Calculated properties

Ag6BiMg (space group P-6m2, hexagonal), neutral Ag-site vacancy (site 1 of 2), 24-atom cell by HSE06 -> average DOS within approximately ±0.4 eV of the Fermi level 0.298 states/eV per atom